Calculated properties

TASK predicts that an ordinary carbon-carbon bond near the boundary between SiO2 and the polar faces of the 4H polytype of SiC (model 4) (d = 1.1 Å into 4H-SiC, interface 1: SiO2/Si-face 4H-SiC(0001)) (remark: one site in one model; one charge is only metastable; the same calculation in HSE06 missed its lab check) has a transition level above valence band of 4H-SiC (-1/-2) of 3.32 eV.